Computed values

formula & system & method & largest moment of an atom by r2SCAN+U+V [μB] \\
\hline
rocksalt CoO & element: Co & r²SCAN+U+V (U and V by linear response) & 2.64 \\